First-principles data

1. Li3USn2Se6 (C2/m): r²SCAN net magnetization 0.00 μ_B/atom
2. tetragonal Np₂O₂Te (#139): r²SCAN net magnetization 0.00 μ_B/atom
3. trigonal MnRb₂TeO₆ (#163): r²SCAN+U net magnetization 0.00 μ_B/atom
4. U2Ni2In (P4/mbm): r²SCAN net magnetization 0.00 μ_B/atom
5. PdSnF6 (R-3): r²SCAN net magnetization 0.00 μ_B/atom
6. orthorhombic Ca₅Sr₇Ba (#44): r²SCAN net magnetization 0.07 μ_B/atom
7. cubic Sn₄Au₃U₃ (#220): r²SCAN net magnetization 0.00 μ_B/atom
8. tetragonal Ni₉FeV₂ (#123): r²SCAN net magnetization 0.51 μ_B/atom
9. WMnIr2 (P4/mmm): r²SCAN net magnetization 0.39 μ_B/atom
10. triclinic Ti₂KCsBr₈ (#2): r²SCAN+U+rVV10 net magnetization 0.17 μ_B/atom
11. rhombohedral Ni₂Co₇La₃ (#166): r²SCAN net magnetization 0.15 μ_B/atom
12. tetragonal GaCoSc₂ (#123): r²SCAN net magnetization 0.00 μ_B/atom
13. FeHf(SO4)3 (Cc): r²SCAN+U net magnetization 0.00 μ_B/atom
14. cubic Cr₂MoV (#225): r²SCAN net magnetization 0.17 μ_B/atom
15. monoclinic Gd₅O₁₀Se₂Br₃ (#12): r²SCAN net magnetization 0.00 μ_B/atom
16. tetragonal Fe₂Cu₂La₂Ba₂O₁₁ (#99): r²SCAN+U net magnetization 0.32 μ_B/atom
17. monoclinic Ga₂FeGeO₆ (#15): r²SCAN+U net magnetization 0.00 μ_B/atom
18. trigonal IrCoSrO₆ (#149): r²SCAN+U net magnetization 0.00 μ_B/atom
19. rhombohedral Ba₇AlB₆O₁₈ (#148): r²SCAN net magnetization 0.03 μ_B/atom
20. Fr2CuCr4O14·2H2O (P-1): r²SCAN+U net magnetization 0.04 μ_B/atom
21. cubic CoFr₂F₆ (#225): r²SCAN+U net magnetization 0.11 μ_B/atom
22. cubic Zn₂Zr₃O (#213): r²SCAN net magnetization 0.10 μ_B/atom
23. monoclinic SnAg₃Cl₂F₆ (#12): r²SCAN net magnetization 0.00 μ_B/atom
24. triclinic FeLaCaSbO₆ (#1): r²SCAN+U net magnetization 0.00 μ_B/atom
25. monoclinic Fe₂AgBr₈ (#12): r²SCAN+U+rVV10 net magnetization 0.00 μ_B/atom
26. orthorhombic AlMgSr (#44): r²SCAN net magnetization 0.05 μ_B/atom
27. cubic Ni₄FeHf (#216): r²SCAN net magnetization 0.69 μ_B/atom
28. tetragonal Hf₂Pu₂O₅S₂ (#139): r²SCAN net magnetization 0.91 μ_B/atom
29. BaCoO2 (P3121): r²SCAN+U net magnetization 0.00 μ_B/atom
30. cubic ZnNi₄Nb (#216): r²SCAN net magnetization 0.07 μ_B/atom
31. K2Tl2CrCl6 (C2/m): r²SCAN+U+rVV10 net magnetization 0.36 μ_B/atom
32. CeNiRuGe2 (P4/nmm): r²SCAN net magnetization 0.00 μ_B/atom